DFT results

GGA-PBEsol gives a single tungsten adatom on a bare TiN(100) surface (no chemical reaction with the support) (remark: the same calculation in r2SCAN+rVV10 missed its lab check) an energy required to remove the adatom from the surface to vacuum as a free atom of 4.04 eV.